| formula | symmetry | case | theory | remark | result |
|---|---|---|---|---|---|
| α-cristobalite SiO2(101) with 4.9 single silanols per nm² | - | surface O atom (bonded to H and Si, and to Sr of the adsorbate; 0.1 Å above the adsorbate-free surface's top heavy atom; one of 2 alike) beside intact adsorbed SrCp2, coverage 0.61 per nm² | r2SCAN on r2SCAN+rVV10 geometries | - | Bader charge of O (ground state) -1.50 e; Bader charge of O (with the core hole, counting its charge) -1.01 e |
| aqueous oxidation of the Si-H bond of SiH(CH3)2-H (a cluster model of hydrogen-rich SiC or SiCO) by HO2⁻ | - | extra explicit H2O: 3, etchant: 1 mol/L, mechanism: one-step oxidation | LC-ωPBE-D3(BJ)/SMD//B3LYP-D4 | this method missed its lab check | Gibbs energy of the reactant complex relative to the separated reactants (25 °C) 16.2 kJ/mol; Gibbs energy of the transition state relative to the separated reactants (Si-O forms, H-O forms, Si-H breaks, O-O breaks and H transfer, 25 °C) 112.5 kJ/mol; Gibbs energy of the product complex relative to the separated reactants (25 °C) -426.2 kJ/mol |
| 4H-silicon carbide | - | complex formed by a beryllium-for-silicon substitution and a chlorine-for-carbon substitution (Be(Si)–Cl(C)), 4H polytype, charge 0, spin 1/2, on the hexagonal site of C and the quasi-cubic site of Si, about C1 symmetry, nucleus: Si with 3 C at 1.83 Å, 1 Cl at 2.50 Å and 3 Si at 2.63 to 2.65 Å, with the most spin | r2SCAN on HSE06 geometries | the isotropic part lacks core polarization | isotropic ²⁹Si hyperfine coupling a -124 MHz; axial ²⁹Si hyperfine coupling b (A∥ = a + 2b) -44.7 MHz |
| N-on-O substitution near the SiO2/polar Al0.25Ga0.75N interfaces | - | 2.2 Å inside a-SiO2, from interface 1, the metal face (0001) of Al0.25Ga0.75N against SiO2, at a 2-fold Si-coordinated site | HISS | one site in one model; includes a wider rearrangement of the stack; the same calculation in HSE06 missed its lab check | transition level above valence band of Al0.25Ga0.75N (+2/+1) 1.22 eV; transition level above valence band of Al0.25Ga0.75N (0/-1) 2.03 eV |
| diamond-cubic Ge | Fd-3m | Sb on Ge's site next to a vacancy of Ge, at the measured lattice, charge 0, spin 1/2, about Cs symmetry, nucleus: Ge with 3 Ge at 2.45 Å and 1 Sb at 2.66 Å, 6.06 Å from the atom with the most spin | HSE06 | the isotropic part lacks core polarization | principal ⁷³Ge hyperfine value (smallest in size) -12.0 MHz; principal ⁷³Ge hyperfine value (middle in size) -12.2 MHz; principal ⁷³Ge hyperfine value (largest in size) -17.1 MHz |
| Al(N(CH3)2)Cp adsorbed on Al/Cu-terminated θ-CuAl2(101) | - | - | optB88-vdW//rev-vdW-DF2 | the same calculation in rev-vdW-DF2 missed its lab check | formation energy (against Al(s), CH4(g), NH3(g) and H2(g)) 5.60 eV |
| amorphous indium gallium zinc oxide (In:Ga:Zn = 5:1:3 in atomic ratio) with interstitial hydrogen | - | mean across sites | DD-PBE0 + transition-state theory with r2SCAN prefactors | a learned potential made the glass; not checked against measurements; leaves out hops that are too fast for the theory, which lowers the mean | log10 of the lowest-barrier hop's rate per second (charge +1, the proton moves to another O, at 400 °C) 7.8 |
| α-aluminum oxide | R-3c | silicon-for-aluminum substitution (Si(Al)), M_tot = 0 μ_B at q = +1, M_tot = 1 μ_B at q = 0 | DD-r2SCAN | one charge is never the lowest (negative U); from an extrapolated curve; such values missed their lab check | relaxation energy (charge 0, from the geometry of charge +1) 2.99 eV; Huang Rhys factor (charge 0, from the geometry of charge +1) 61 |
| Si(100)-(2×1) with the dangling bond of every dimer atom saturated by one F | - | O atom (in C5H2F6O2; bonded to C, and to Si of the surface; accepting an H bond from O) of reacted hexafluoroacetylacetone (enol) (inserted into a surface Si-Si bond), adsorbed at an areal density of 0.85/nm² | HSE06 ΔSCF on r2SCAN+rVV10 geometries | not checked against measurements; other products may be lower | core-level O 1s binding-energy shift (relative to O bonded to C in gaseous Hhfac) -0.41 eV |
| the reaction Ti(CH3)Cl3* → TiCl3* + CH3* on Al-terminated Al3Ti(110) precovered with 5.7 C2H5 per nm² | - | 1.4 nm² cell | optB88-vdW//rev-vdW-DF2 | the same calculation in rev-vdW-DF2 missed its lab check on clean surfaces' barriers; an adsorbed state may be short-lived; the program warned about an electronic state; the layer rearranges into a higher form than its reference, and a lower one may exist; a lower path may have been missed; only an estimate, as no saddle converged | activation barrier from the adsorbed reactant 1.98 eV |
| the gas-phase oxidative addition Rh(EtCp) + CH3OH → RhH(CH3O)(EtCp) | - | - | transition-state theory with Eckart tunneling on ωB97M-V//ωB97X-D3(BJ) | this method missed its lab check on rates; needs a change of spin, so may be far slower; another path, which needs no crossing of spins, may set the rate; may be far slower at low pressure | log10 of the rate constant in cm³ molecule⁻¹ s⁻¹ (100 °C, singlet path, high-pressure limit) -17.5; log10 of the rate constant in cm³ molecule⁻¹ s⁻¹ (200 °C, singlet path, high-pressure limit) -17.2; log10 of the rate constant in cm³ molecule⁻¹ s⁻¹ (300 °C, singlet path, high-pressure limit) -16.9; log10 of the rate constant in cm³ molecule⁻¹ s⁻¹ (400 °C, singlet path, high-pressure limit) -16.7 |
| germanium monotelluride (GeTe) | R3m | polar rhombohedral structure, in compression along [2-1-10], other stresses relaxed | r2SCAN | past the first instability in r2SCAN | strain energy (at 14% compressive strain) 111.7 meV/atom; strain energy (at 16% compressive strain) 158.0 meV/atom; strain energy (at 18% compressive strain) 217.4 meV/atom; strain energy (at 19% compressive strain) 251.1 meV/atom; strain energy (at 19.5% compressive strain) 268.1 meV/atom; strain energy (at 20% compressive strain) 283.6 meV/atom |